At the r2SCAN level, Fe2Co3Pd5 (P4/mmm) shows a bulk modulus B of 188 GPa. At the r2SCAN level, NiPt3Al6 (#164) shows a bulk modulus B of 162 GPa. According to r2SCAN, ThVB2 (#62) has a bulk modulus B of 129 GPa. At the PBEsol level, Ta4PtC4 (#87) shows a bulk modulus B of 248 GPa. At the r²SCAN+rVV10 level, La2NdAlBr3 (P4/mmm) shows a bulk modulus B of 47 GPa. According to r2SCAN, HgCd2ZnO4 (P1) has a bulk modulus B of 80 GPa. At the r2SCAN level, CuPb2Sn (I4/mcm) shows a bulk modulus B of 52 GPa. According to r²SCAN+rVV10, LiBSe2 (#122) has a bulk modulus B of 61 GPa. When Mg2SiO4 (Fd-3m) is measured, the bulk modulus is 182 GPa (ringwoodite, extrapolated value). At the r2SCAN level, Mg2SiO4 (Fd-3m) shows a bulk modulus B of 195 GPa. According to r2SCAN, ScCo2B2 (I4/mmm) has a bulk modulus B of 184 GPa. At the r2SCAN level, Cs2TaVN4 (#216) shows a bulk modulus B of 113 GPa. At the r²SCAN+rVV10 level, CsY12Bi9Te6 (P-31m) shows a bulk modulus B of 25 GPa.